At the GGA-PBE level, F6K2NaSc (I4/mmm, no. 139) shows a lattice constant a of 6.079 Å, a lattice constant c of 8.601 Å, a crystal density of 2.718 g/cm3 and an average nearest-neighbor distance of 2.253 Å.

According to DFT-LDA, NiSi4Ti3 (Pm, no. 6) (+0.5% uniaxial strain along [010]) has a lattice constant a of 4.906 Å, a lattice parameter b of 3.837 Å, a lattice constant c of 5.886 Å, a crystal density of 4.839 g/cm3, an average nearest-neighbor distance of 2.410 Å and a shortest Ni–neighbor distance in the first coordination shell of 2.257 Å.

According to GGA-PBEsol, ordered PtSi0.25Ge0.75 (Pm, no. 6) has a lattice constant a of 5.710 Å, a lattice parameter b of 3.680 Å, a lattice constant c of 6.036 Å, a crystal density of 13.44 g/cm3, an average nearest-neighbor distance of 2.465 Å and a lattice angle β of the conventional cell of 90.19 °.

At the GGA-PBEsol level, In6Sn (C2/m) shows a lattice constant a of 22.48 Å, a lattice parameter b of 4.962 Å, a lattice constant c of 3.243 Å, a crystal density of 7.438 g/cm3, an average nearest-neighbor distance of 3.197 Å and a lattice angle β of the conventional cell of 94.52 °.

At the GGA-PBEsol level, Ge2NiPt (Pmc2_1, no. 26) (+1.2% uniaxial strain along [010]) shows a lattice constant a of 3.543 Å, a lattice parameter b of 6.045 Å, a lattice constant c of 5.494 Å, a crystal density of 11.26 g/cm3, an average nearest-neighbor distance of 2.398 Å and a shortest Ge–neighbor distance in the first coordination shell of 2.381 Å.

According to PBE+D3(BJ), NbS2Se2W (Pm, no. 6) has a lattice constant a of 5.678 Å, a lattice parameter b of 3.282 Å, a lattice constant c of 12.42 Å, a crystal density of 7.159 g/cm3, an average nearest-neighbor distance of 2.475 Å and a lattice angle β of the conventional cell of 90.00 °.

Measurements on unstrained HfTiO4 (Pbcn) find a density of 7.21 g/cm³. At the r²SCAN level, HfTiO4 (Pmmm) (-1.2% uniaxial strain along [100]) shows a lattice constant a of 3.061 Å, a lattice parameter b of 6.675 Å, a lattice constant c of 6.711 Å, a crystal density of 7.032 g/cm3, an average nearest-neighbor distance of 1.996 Å and a shortest Ti–neighbor distance in the first coordination shell of 1.968 Å.

According to GGA-PBE, MgP2Ru (R3m, no. 160) (at 4 GPa) has a lattice constant a of 3.769 Å, a lattice constant c of 19.43 Å, a crystal density of 3.905 g/cm3, an average nearest-neighbor distance of 2.296 Å, a shortest P–neighbor distance in the first coordination shell of 2.228 Å and a longest P–X distance (X = first-shell neighbor) of 2.496 Å.